Computed values

α-cristobalite SiO$_{2}$(101) with a single-silanol density of 4.9 nm⁻², band of the Si-O stretch of OH bonded to Si (mixed with the bend of OH bonded to Si; motion of the slab's own bonds; 3 modes per cell) at the reacting site before the step O-H* + MoOCl4 → O-MoOCl3* + HCl, 1.6 nm² cell by rev-vdW-DF2 -> mean length of the stretching bonds 1.645 Å
clean (2 × 1) Si(001) surface, band of the antisymmetric Si-Cl stretch of Cl bonded to Si (one mode per cell) at the reacting site after the step SiH2Cl2(g) → SiHCl2* + H* (at the two atoms of one dimer (bare Si and bare Ge)), 2.4 nm² cell by r²SCAN+rVV10 (remark: the product may have lower forms) -> mean length of the stretching bonds 2.049 Å, Cartesian force constant between the bond's two atoms (along the bond) 14.9 eV/Å²